First-principles data

When Ti2Co2RhIrSi2 in P-4m2 is calculated with DFT (r2SCAN), the average partial charge on titanium by Bader partitioning is 1.46 e, the average partial charge on cobalt by Bader partitioning is -0.11 e, the average partial charge on rhodium by Bader partitioning is -1.26 e, the average partial charge on iridium by Bader partitioning is -1.74 e and the average partial charge on silicon by Bader partitioning is 0.16 e.
When monoclinic Li2P2S6 in C2/m is calculated with DFT (r2SCAN), the average partial charge on lithium by Bader partitioning is 0.91 e, the average partial charge on phosphorus by Bader partitioning is 1.64 e and the average partial charge on sulfur by Bader partitioning is -0.85 e.
When monoclinic V2Rh in C2/m is calculated with DFT (r2SCAN), the average partial charge on vanadium by Bader partitioning is 0.65 e and the average partial charge on rhodium by Bader partitioning is -1.30 e.
We ran DFT (r2SCAN) on rhombohedral Sc8P3NS3 in R-3m and found that its average partial charge on scandium by Bader partitioning is 1.61 e, its average partial charge on phosphorus by Bader partitioning is -2.00 e, its average partial charge on nitrogen by Bader partitioning is -2.01 e and its average partial charge on sulfur by Bader partitioning is -1.62 e.